alpha-quartz SiO2 [P3_221, trigonal], Zr at the Si position next to a vacancy on the Si sublattice (Zr_Si–V_Si), net spin moment: 1 μB for charge +1, 0 μB for charge 0 by HSE06 (remark: such energies were too low in their lab check) -> vertical emission energy if radiative (electron capture at charge +1) 4.78 eV, vertical photoionization energy (hole release from charge +1) 3.04 eV
reactant complex of the gas-phase protolysis MoCp2Cl2 + N2H4 → Mo(NH2NH)CpCl2 + CpH, 2S+1 = 1 by PW6B95-D3(BJ)//ωB97X-D3(BJ) (remark: not checked against measurements) -> enthalpy at 298 K relative to the separated reactants -34.1 kJ/mol
silicon (111) with a full monolayer of OH, one on each top-layer atom, etch step (*Si)3Si(OH) + HF(g) + HF(g) → (*Si)2SiF(OH) + *SiH + HF(g) (HF breaking the Si-Si back bond, with a second HF as the proton's relay), cell area 1.15 nm² by r2SCAN+rVV10 -> change in the cell's outward dipole (after the step, with any gaseous product gone, from the surface before the step) -0.20 e Å
interstitially incorporated Ru in amorphous SrTiO3, charge 0 e, most stable site in each amorphous cell, cell-averaged by HSE06 on r2SCAN geometries (remark: not checked against measurements; a learned potential made the glass) -> solution energy (against a free Ru atom) -2.85 eV